Computed values

clean (0001) surface of cobalt, surface Co atom (bonded to 9 Co, and to O of the adsorbate; 0.2 Å above the adsorbate-free surface's top heavy atom; one of 2 alike) beside intact adsorbed O3, adsorbate coverage of 1.19 per nm² by r2SCAN+rVV10 (remark: at best metastable, as a reacted form is lower) → shortest Co–Co bond length 2.45 Å, longest Co–Co bond 2.59 Å, Co(surface)-O(adsorbate) bond distance 1.82 Å